First-principles data

HfPtS₄, nanosheet, +1% in-plane biaxial strain by GGA-PBEsol => mean NN distance 2.433 angstrom, distance between the outermost atomic planes 2.920 angstrom, shortest center-to-vertex distance in the Hf coordination polyhedron 2.540 angstrom, largest Hf–ligand distance in the first coordination shell 2.546 angstrom
Zn₄Se₃Te (space group Cm, #8) by Stillinger-Weber (force field) (remark: without LO-TO splitting) => maximum zone-center phonon frequency (no LO-TO splitting) 327 cm-1
Na₈Tl₆Co₂O₉ (space group P3̄, #147) by PBE+U => atomic volume 18.9 Å3/atom
ZnSiO₃ (zinc metasilicate) (space group Cm, #8) by SevenNet-l3i5+D3(BJ) (machine-learned potential) => heat of formation -2.02 eV atom⁻¹ [experiment: ZnSiO3 (phase not stated): formation enthalpy -1262 kJ/mol]
ZnAl₂SnO₆ (space group P3̄m1, #164) by PBE+D3(BJ) => lowest Γ-point phonon frequency excluding acoustic modes (imaginary reported as negative) 53.48 cm-1
TaMnRuAl (space group F4̄3m, #216) by LDA => atomic volume 13.4 Å3/atom
Sr₃HfZrO₇ (space group I4mm, #107), cell parameters taken from Sr₃HfTiO₇ by r²SCAN => computed band gap 4.02 eV
In₃GaTe₄ (space group I422, #97) by LDA (remark: doubtful: it includes the strain energy of another functional's geometry) => heat of formation -0.16 eV atom⁻¹